compound & space group & case & theory & volume [Å³/atom] \\
\hline
O6 Ru1 Sn1 Sr2 & I4/m & +0.5% strain applied along the [001] axis & MACE-MPA-0 (machine-learned potential) & 13.3 \\